Computed values

At the r2SCAN+rVV10 level, one O atom on defective freestanding ML 1H-WSe2 (single Se vacancy in the top plane) (remark: a lower site may be missing; the highest hop lies on one face, not in the crossing) shows a zero-point correction to the barrier to pass through the sheet from where it lands (from above) of -0.05 eV.